Simulation summary

- half-Heusler MgCuSb (space group F-43m), holes: r²SCAN with spin–orbit coupling (remark: The undoped crystal's own electrons and holes change the coefficient by 10 μV/K or more up to 10²¹ per cm³ at 300 K, up to 10²¹ at 600 K and up to 10²¹ at 900 K, and the second set's often at heavier doping and lower temperature too. Those values hang on the overlap, and on giving electrons and holes the same relaxation time. r2SCAN can close a real gap. HSE06 gives these bands no gap) Seebeck coefficient at 600 K (doping 1e+18 per cm³) 0 μV/K, Seebeck coefficient at 600 K (doping 1e+19 per cm³) 0 μV/K, Seebeck coefficient at 600 K (doping 1e+20 per cm³) 2 μV/K, Seebeck coefficient at 600 K (doping 1e+21 per cm³) 23 μV/K
- Ag2HgSiSe2S2 (space group Fmm2), conduction-band electrons: r²SCAN with spin–orbit coupling (remark: The undoped crystal's own electrons and holes change the coefficient by 10 μV/K or more up to 10¹⁸ per cm³ at 600 K and up to 10¹⁹ at 900 K, and the second set's often at heavier doping and lower temperature too. Those values hang on the gap, and on giving electrons and holes the same relaxation time. r2SCAN usually makes a gap too narrow. HSE06 gives these bands a gap of 1.08 eV) Seebeck coefficient at 600 K (doping 1e+18 per cm³) -320 μV/K, Seebeck coefficient at 600 K (doping 1e+19 per cm³) -164 μV/K, Seebeck coefficient at 600 K (doping 1e+20 per cm³) -69 μV/K
- Sr2Ti7O16 (space group R-3), conduction-band electrons: HSE06 with spin–orbit coupling (remark: The electrons are so heavy that they may hop rather than move in bands, which the calculation assumes) Seebeck coefficient at 600 K (doping 1e+18 per cm³) -860 μV/K, Seebeck coefficient at 600 K (doping 1e+19 per cm³) -662 μV/K, Seebeck coefficient at 600 K (doping 1e+20 per cm³) -464 μV/K, Seebeck coefficient at 600 K (doping 1e+21 per cm³) -264 μV/K
- TmBi2O4Br (space group P4/mmm), hole transport: HSE06 Seebeck coefficient at 600 K (doping 1e+18 per cm³) 662 μV/K, Seebeck coefficient at 600 K (doping 1e+19 per cm³) 464 μV/K, Seebeck coefficient at 600 K (doping 1e+20 per cm³) 272 μV/K, Seebeck coefficient at 600 K (doping 1e+21 per cm³) 118 μV/K
- LiGaMo2O8 (space group P-1), hole transport: r²SCAN with spin–orbit coupling (remark: The holes are so heavy that they may hop rather than move in bands, which the calculation assumes) Seebeck coefficient at 600 K (doping 1e+18 per cm³) 842 μV/K, Seebeck coefficient at 600 K (doping 1e+19 per cm³) 644 μV/K, Seebeck coefficient at 600 K (doping 1e+20 per cm³) 446 μV/K, Seebeck coefficient at 600 K (doping 1e+21 per cm³) 252 μV/K
- Ba3GeO5 (space group P-43m), hole transport: HSE06 with spin–orbit coupling Seebeck coefficient at 600 K (doping 1e+18 per cm³) 824 μV/K, Seebeck coefficient at 600 K (doping 1e+19 per cm³) 626 μV/K, Seebeck coefficient at 600 K (doping 1e+20 per cm³) 428 μV/K, Seebeck coefficient at 600 K (doping 1e+21 per cm³) 228 μV/K
- CaB12H12 (calcium dodecahydro-closo-dodecaborate) (space group C2/c), conduction-band electrons: r²SCAN with spin–orbit coupling Seebeck coefficient at 600 K (doping 1e+18 per cm³) -540 μV/K, Seebeck coefficient at 600 K (doping 1e+19 per cm³) -343 μV/K, Seebeck coefficient at 600 K (doping 1e+20 per cm³) -161 μV/K, Seebeck coefficient at 600 K (doping 1e+21 per cm³) -53 μV/K
- Sr3Ga4O9 (space group P-1), hole transport: r²SCAN with spin–orbit coupling (remark: The holes are so heavy that they may hop rather than move in bands, which the calculation assumes) Seebeck coefficient at 600 K (doping 1e+18 per cm³) 785 μV/K, Seebeck coefficient at 600 K (doping 1e+19 per cm³) 587 μV/K, Seebeck coefficient at 600 K (doping 1e+20 per cm³) 389 μV/K, Seebeck coefficient at 600 K (doping 1e+21 per cm³) 194 μV/K
- AgAl5Se8 (space group P-42m), conduction-band electrons: HSE06 with spin–orbit coupling Seebeck coefficient at 600 K (doping 1e+18 per cm³) -472 μV/K, Seebeck coefficient at 600 K (doping 1e+19 per cm³) -289 μV/K, Seebeck coefficient at 600 K (doping 1e+20 per cm³) -159 μV/K, Seebeck coefficient at 600 K (doping 1e+21 per cm³) -75 μV/K
- ZnWO4 (space group P21/c), holes: HSE06 with spin–orbit coupling Seebeck coefficient at 600 K (doping 1e+18 per cm³) 573 μV/K, Seebeck coefficient at 600 K (doping 1e+19 per cm³) 377 μV/K, Seebeck coefficient at 600 K (doping 1e+20 per cm³) 197 μV/K, Seebeck coefficient at 600 K (doping 1e+21 per cm³) 97 μV/K
- C6H6CdINO3 (space group P-1), hole transport: HSE06 with spin–orbit coupling (remark: The holes are so heavy that they may hop rather than move in bands, which the calculation assumes) Seebeck coefficient at 600 K (doping 1e+18 per cm³) 738 μV/K, Seebeck coefficient at 600 K (doping 1e+19 per cm³) 539 μV/K, Seebeck coefficient at 600 K (doping 1e+20 per cm³) 340 μV/K, Seebeck coefficient at 600 K (doping 1e+21 per cm³) 130 μV/K
- SiSeS (space group P2_1/c), conduction-band electrons: HSE06 with spin–orbit coupling Seebeck coefficient at 600 K (doping 1e+18 per cm³) -702 μV/K, Seebeck coefficient at 600 K (doping 1e+19 per cm³) -504 μV/K, Seebeck coefficient at 600 K (doping 1e+20 per cm³) -306 μV/K, Seebeck coefficient at 600 K (doping 1e+21 per cm³) -119 μV/K